According to r2SCAN ΔSCF on r2SCAN+rVV10 geometries, a surface Hf atom (bonded to 6 O, and to Cl of the adsorbate; 1.6 Å below the adsorbate-free surface's top heavy atom; one of 2 alike) beside intact adsorbed AlMeCl2 on OH-terminated m-HfO2(-111) (terminal OH: 2.3 nm⁻², bridging OH: 2.3 nm⁻²) (adsorbate coverage of 0.76 per nm²) (remark: its lab check passed, but had no case like this; a bond of the surface opens; less sure for a transition metal in a compound) has a Hf 4f7/2 binding energy shift relative to the substrate peak of 0.17 eV, a Hf 4f7/2 initial-state shift vs. the substrate line of 0.09 eV and a Hf 4f7/2 XPS shift due to final-state effects, measured from the substrate's own peak of 0.08 eV.